| crystal | space group | method | result |
|---|---|---|---|
| Zr3Ir2Sn3 | P-62m | DFT-r2SCAN | first-neighbor distance r(Zr–Ir) 2.85 angstrom; first-neighbor distance r(Ir–Sn) 2.88 angstrom |
| Na4Rh3VS8 | R-3m | DFT-r2SCAN | first-neighbor distance r(Rh–S) 2.40 angstrom; first-neighbor distance r(V–S) 2.46 angstrom; first-neighbor distance r(Na–S) 2.80 angstrom |
| CuGa | C2/m | DFT-r2SCAN | first-neighbor distance r(Cu–Ga) 2.40 angstrom |
| Mg5Pd2 | #194 | DFT-r2SCAN | first-neighbor distance r(Mg–Pd) 2.60 angstrom |
| Ba2Sc2O5 | #15 | DFT-r2SCAN | first-neighbor distance r(Sc–O) 1.93 angstrom; first-neighbor distance r(Ba–O) 2.66 angstrom |
| Na3LiPu2O6 | #12 | r²SCAN+U | first-neighbor distance r(Pu–O) 2.23 angstrom; first-neighbor distance r(Li–O) 2.37 angstrom; first-neighbor distance r(Na–O) 2.41 angstrom |
| AlAs3S5Cl4 | P21/m | r²SCAN+rVV10 | S–S nearest-neighbor distance 2.00 angstrom; first-neighbor distance r(Al–Cl) 2.13 angstrom; first-neighbor distance r(As–S) 2.24 angstrom |
| C19H17BrO2 | #4 | r²SCAN+rVV10 | first-neighbor distance r(C–H) 1.08 angstrom; first-neighbor distance r(C–O) 1.21 angstrom; C–C nearest-neighbor distance 1.35 angstrom; first-neighbor distance r(C–Br) 1.90 angstrom |
| Mg4Ni7Ge6 | #229 | DFT-r2SCAN | first-neighbor distance r(Ni–Ge) 2.41 angstrom; first-neighbor distance r(Mg–Ni) 2.75 angstrom |
| SrPt6Au6 | #71 | DFT-r2SCAN | Pt–Pt nearest-neighbor distance 2.70 angstrom; first-neighbor distance r(Pt–Au) 2.74 angstrom; first-neighbor distance r(Sr–Au) 3.08 angstrom |
| Sc4GaSnO | #63 | DFT-r2SCAN | first-neighbor distance r(Sc–O) 2.12 angstrom; first-neighbor distance r(Sc–Ga) 2.88 angstrom; first-neighbor distance r(Sc–Sn) 2.94 angstrom |
| CaMnRuO6 | #149 | r²SCAN+U | first-neighbor distance r(Mn–O) 1.88 angstrom; first-neighbor distance r(Ru–O) 1.91 angstrom; first-neighbor distance r(Ca–O) 2.37 angstrom |
| TlInZrBr6 | #163 | r²SCAN+rVV10 | first-neighbor distance r(Zr–Br) 2.64 angstrom; first-neighbor distance r(In–Br) 3.20 angstrom; first-neighbor distance r(Tl–Br) 3.26 angstrom |
| Ca3Pd7P2 | #65 | DFT-r2SCAN | first-neighbor distance r(Pd–P) 2.29 angstrom; first-neighbor distance r(Ca–Pd) 2.89 angstrom |
| InNpI4 | #15 | r²SCAN+rVV10 | first-neighbor distance r(Np–I) 3.07 angstrom; first-neighbor distance r(In–I) 3.42 angstrom |
| Ca2Ru5Ga9 | #139 | DFT-r2SCAN | first-neighbor distance r(Ru–Ga) 2.41 angstrom; first-neighbor distance r(Ca–Ga) 2.96 angstrom |
| Hf3MnAl3Si2 | #189 | DFT-r2SCAN | first-neighbor distance r(Mn–Al) 2.51 angstrom; first-neighbor distance r(Al–Si) 2.56 angstrom; first-neighbor distance r(Hf–Mn) 2.71 angstrom |
| ScFe2P2 | #139 | DFT-r2SCAN | first-neighbor distance r(Fe–P) 2.17 angstrom; first-neighbor distance r(Sc–P) 2.88 angstrom |
| YNiGeSi | #63 | DFT-r2SCAN | first-neighbor distance r(Ni–Si) 2.30 angstrom; first-neighbor distance r(Ni–Ge) 2.31 angstrom; first-neighbor distance r(Y–Ge) 3.05 angstrom |
| GaTeI7 | #7 | r²SCAN+rVV10 | first-neighbor distance r(Ga–I) 2.55 angstrom; first-neighbor distance r(Te–I) 2.73 angstrom |
| Li2LaPrO2Se2 | #99 | DFT-r2SCAN | first-neighbor distance r(La–O) 2.37 angstrom; first-neighbor distance r(Pr–O) 2.37 angstrom; first-neighbor distance r(Li–Se) 2.55 angstrom |
| TbPdZn | #189 | DFT-r2SCAN | first-neighbor distance r(Pd–Zn) 2.64 angstrom; first-neighbor distance r(Tb–Pd) 2.92 angstrom |
| Li2FePuO6 | #146 | r²SCAN+U | first-neighbor distance r(Fe–O) 1.98 angstrom; first-neighbor distance r(Li–O) 2.00 angstrom; first-neighbor distance r(Pu–O) 2.00 angstrom |
| Li2CoCr2O6 | #12 | r²SCAN+U | first-neighbor distance r(Cr–O) 1.89 angstrom; first-neighbor distance r(Co–O) 1.90 angstrom; first-neighbor distance r(Li–O) 1.97 angstrom |
| Mn2Ga9 | P21/c | DFT-r2SCAN | first-neighbor distance r(Mn–Ga) 2.49 angstrom |
| C13H14N3O4P | C2 | r²SCAN+rVV10 | first-neighbor distance r(H–O) 1.00 angstrom; first-neighbor distance r(H–N) 1.01 angstrom; first-neighbor distance r(C–H) 1.08 angstrom; first-neighbor distance r(C–N) 1.35 angstrom; C–C nearest-neighbor distance 1.38 angstrom; first-neighbor distance r(P–O) 1.51 angstrom |
| NiInGa4 | #11 | DFT-r2SCAN | first-neighbor distance r(Ni–Ga) 2.38 angstrom; first-neighbor distance r(Ni–In) 2.64 angstrom; Ga–Ga nearest-neighbor distance 2.68 angstrom |
| KLuAgTe3 | P21/m | r²SCAN+rVV10 | first-neighbor distance r(Ag–Te) 2.78 angstrom; first-neighbor distance r(Lu–Te) 2.99 angstrom; first-neighbor distance r(K–Te) 3.49 angstrom |
| PoF4 | I41/amd | DFT-r2SCAN | first-neighbor distance r(Po–F) 2.21 angstrom |
| hexagonal K3Bi | #194 | r²SCAN+rVV10 | first-neighbor distance r(K–Bi) 3.54 angstrom |
| C19H18O2 | #4 | r²SCAN+rVV10 | first-neighbor distance r(C–H) 1.08 angstrom; first-neighbor distance r(C–O) 1.22 angstrom; C–C nearest-neighbor distance 1.33 angstrom |
| Ba2AgSi3 | Fddd | DFT-r2SCAN | Si–Si nearest-neighbor distance 2.38 angstrom; first-neighbor distance r(Ag–Si) 2.59 angstrom; first-neighbor distance r(Ba–Si) 3.39 angstrom |